## hydroxylated anatase TiO$_{2}$(001) surface (4.7 terminal OH/nm²), surface O atom (bonded to Ti, and to Ti of the adsorbate; 0.3 Å above the adsorbate-free surface's top heavy atom) beside the adsorbed product of the step O-Ti(OtBu)3* + H2O → O-Ti(OH)(OtBu)2* + tBuOH (earlier: Ti(OtBu)4 binds at O-H and loses OtBu as tBuOH), coverage = 0.78/nm2
HSE06 ΔSCF on r²SCAN+rVV10 geometries results
remark: its lab check passed, but had no case like this; the real surface's full reconstruction is left out; the product may have lower forms
E$_{B}$(O 1s) (adsorbate-free surface E$_{vac}$ = 0, calibrated to one experimental line): 535.42 eV
binding energy offset of the oxygen 1s photoemission peak from the substrate's own peak: -0.34 eV